{"formula": "MgZrF6", "sg": "P4/mmm", "xc": "HSE", "E_f [eV atom⁻¹]": -3.59}
{"formula": "Ni2PdCuSn4", "sg": "P-3m1", "xc": "GGA-PBEsol", "E_f [eV atom⁻¹]": -0.30}
{"formula": "ordered Hg₀.₃₇₅Zn₀.₆₂₅S₀.₇₅Se₀.₂₅", "sg": "P3m1", "xc": "GGA-PBEsol", "E_f [eV atom⁻¹]": -0.52}
{"formula": "MgCoPd₂B", "sg": "P4/mmm", "xc": "PET-OMat-S (machine-learned potential)", "E_f [eV atom⁻¹]": -0.34}
{"formula": "Al5NAs2Bi2", "sg": "R3m", "xc": "GGA-PBEsol", "E_f [eV atom⁻¹]": -0.05}
{"formula": "CsInTe₂", "sg": "Ama2", "xc": "HSE", "E_f [eV atom⁻¹]": -0.84}
{"formula": "ZnPbSi₄N₂", "sg": "P-6m2", "xc": "rVV10", "E_f [eV atom⁻¹]": 0.22}
{"formula": "PbHg₂ZnS₄", "sg": "R3m", "xc": "HSE", "E_f [eV atom⁻¹]": -0.38}
{"formula": "LaPtCuIn₂", "sg": "P4/nmm", "xc": "GGA-PBEsol", "E_f [eV atom⁻¹]": -0.54}
{"formula": "ErRu₂GeC", "sg": "Cmcm", "xc": "PET-OMat-S (machine-learned potential)", "E_f [eV atom⁻¹]": -0.48}
{"formula": "C10H7F2NO3S", "sg": "P-1", "xc": "DFT-LDA", "remark": "doubtful: it includes the strain energy of another functional's geometry", "E_f [eV atom⁻¹]": -0.45}
{"formula": "ordered MgS₀.₅Te₀.₅", "sg": "Cm", "xc": "LAK", "remark": "doubtful: it includes the strain energy of another functional's geometry", "E_f [eV atom⁻¹]": -1.25}
{"formula": "ordered HfRhGa₀.₅Al₀.₅", "sg": "P-6m2", "xc": "LAK", "remark": "doubtful: it includes the strain energy of another functional's geometry", "E_f [eV atom⁻¹]": -0.77}
{"formula": "Cs2H2Te", "sg": "C2/c", "xc": "HSE", "E_f [eV atom⁻¹]": -0.70}
{"formula": "ScAl6BN8", "sg": "P3m1", "xc": "SCAN", "remark": "doubtful: it includes the strain energy of another functional's geometry", "E_f [eV atom⁻¹]": -1.44}
{"formula": "Y₂PdPtGa₄Al₈", "sg": "I4/mmm", "xc": "GGA-PBEsol", "E_f [eV atom⁻¹]": -0.60}
{"formula": "Ga₂Si₂S₇", "sg": "C2/m", "xc": "SCAN", "E_f [eV atom⁻¹]": -0.50}
{"formula": "UPd₂Al₃", "sg": "P6/mmm", "xc": "r²SCAN", "remark": "not the ground state", "E_f [eV atom⁻¹]": -0.73}
{"formula": "LaIrGa₂", "sg": "Cmcm", "xc": "r2SCAN+SOC", "remark": "doubtful: it includes the strain energy of another functional's geometry", "E_f [eV atom⁻¹]": -0.81}
{"formula": "Zr₅Ni₂Rh", "sg": "P-4m2", "xc": "SevenNet-0 (machine-learned potential)", "E_f [eV atom⁻¹]": -0.22}
{"formula": "SrCF", "sg": "C2/m", "xc": "GGA-PBEsol", "E_f [eV atom⁻¹]": -1.93}
{"formula": "Nb3Ga2", "sg": "P4/mbm", "xc": "vdW-DF3-opt2", "remark": "doubtful: it includes the strain energy of another functional's geometry", "E_f [eV atom⁻¹]": -0.37}
{"formula": "Na₂TeO₄", "sg": "I4/mmm", "xc": "RPA@r2SCAN", "remark": "doubtful: it includes the strain energy of another functional's geometry", "E_f [eV atom⁻¹]": -1.53, "experiment": "Na2TeO4 (phase not stated): formation enthalpy -313 kcal/mol (298 K)"}
{"formula": "YPd₅S", "sg": "P4/mmm", "xc": "GGA-PBEsol", "E_f [eV atom⁻¹]": -0.62}